Formula  Space group  Method  Re(ε) at 633 nm  ε_2 at 633 nm
intermetallic Sr2Pt3CuZn4  P-4m2, no. 115  r²SCAN  -10  17
FeRhPt2  Cmmm  r²SCAN  -17  31
intermetallic Sr3Rh3Cu8  Immm, no. 71  r²SCAN  -3.4  17
vanadium tungsten manganese boride VW2MnB4  Pmm2, no. 25  r²SCAN  0.96  23